{"formula": "HfSe", "sg": "I41md", "case": "(100) surface plane, film thickness 5.3 Å", "xc": "r2SCAN+rVV10", "electron work function [eV]": 4.2}